DFT results

DFT (r2SCAN) gives Hf4PdCu (#65) a DOS within ~0.4 eV of E_F of 0.597 states/eV per atom.
GAM predicts that Zr substituting for Pt in L12 TiPt3 (Pm-3m) (1 in 24) (remark: doubtful) has a DOS within ~0.4 eV of E_F of 0.694 states/eV per atom.
DFT (r2SCAN) gives Y_Mo (12-fold site) in Mo3B2 (#127) (8.33% Y substitution) a DOS within ~0.4 eV of E_F of 0.499 states/eV per atom.
DFT (r2SCAN) gives YIr3AlB (#194) a DOS within ~0.4 eV of E_F of 0.438 states/eV per atom, a polycrystalline shear modulus in the Voigt-Reuss-Hill approximation of 101.0 GPa, a VRH-averaged elastic modulus E of 261.9 GPa, a Poisson's ratio (Voigt–Reuss–Hill average) of 0.297, a longitudinal acoustic velocity (polycrystalline average) of 5.236 km/s and a polycrystalline transverse sound velocity of 2.813 km/s.
hybrid DFT (HSE06) predicts that La3Pt3Ni (1 0 0) (#44) (6.0 Å thick) (remark: doubtful: it includes the strain energy of another functional's geometry) has an E_surf of 1.22 J/m².
MS1 gives Cu2C3S3 (#2) a DOS within ~0.4 eV of E_F of 0.183 states/eV per atom.
hybrid DFT (HSE06) predicts that Ba4LaSn3O12 (#229) has a DOS within ~0.4 eV of E_F of 0.605 states/eV per atom.
rev-vdW-DF2 predicts that Hg_Ga in RuPdGaAl (#47) (1 out of 8) (remark: doubtful: it includes the strain energy of another functional's geometry) has a substitution energy of 1.70 eV.
r²SCAN+D3(BJ)-ATM predicts that As_Se (next to 3 Ba, 2 Ca and 1 Sr) in ordered Ba0.5Sr0.25Ca0.25Se (#10) (1 out of 24) has a net spin magnetisation per cell of 1 μ_B and a highest spin moment of any atom of 0.598 μ_B.
hybrid DFT (HSE06) gives a neutral Ga-on-Ag antisite in AgGa3Al (P63mc) (40-atom cell) (remark: doubtful) a DOS within ~0.4 eV of E_F of 0.287 states/eV per atom.
DFT-PBEsol predicts that neutral V_Cd (site 1 of 2) in Mg3Cd2HgTe6 (#8) (36-atom cell, μ_i = μ_i(pure element)) has a defect formation enthalpy ΔH_f of 2.67 eV.
DFT (r2SCAN) gives Ti4AuC2Sb (11-20) (#187) (7.8 Å thick) a DOS within ~0.2 eV of E_F of 0.571 states/eV per atom.
WC predicts that N_O (next to 1 H and 1 P) in ferroelectric RDP (RbH2PO4) (1 out of 16) has a net spin magnetisation per cell of 1 μ_B and a highest spin moment of any atom of 0.289 μ_B.
TASK predicts that NdRu2CP (#63) has a magnetic moment of 0.68 μ_B/atom.
rev-vdW-DF2 gives Sn2Ge2SeTe3 (R3m) a calculated largest energy gap near the Fermi level of 0.332 eV and a calculated electronic gap between occupied and empty levels of 0.332 eV.
HSE12s gives a neutral Au vacancy (next to 3 Bi and 5 Sb) in In3Au4Sb3Bi2 (Cm) (36-atom cell) a DOS within ~0.4 eV of E_F of 0.348 states/eV per atom.